{"formula": "gas-phase reaction AlEt3 + HF → AlEt2F + C2H6", "xc": "PBE0-D3(BJ)", "magnitude of the transition state's imaginary frequency [cm-1]": 302, "F-H distance in the transition state (breaking bond) [Å]": 1.012, "Al-C distance in the transition state (breaking bond) [Å]": 2.061, "C-H distance in the transition state (forming bond) [Å]": 1.684, "Al-F distance in the transition state (forming bond) [Å]": 2.038}
{"formula": "gas-phase reaction SnMe(NMe2)3 + HF → SnF(NMe2)3 + CH4", "xc": "PBE0-D3(BJ)", "magnitude of the transition state's imaginary frequency [cm-1]": 1028, "F-H distance in the transition state (breaking bond) [Å]": 1.169, "Sn-C distance in the transition state (breaking bond) [Å]": 2.379, "C-H distance in the transition state (forming bond) [Å]": 1.377, "Sn-F distance in the transition state (forming bond) [Å]": 2.291}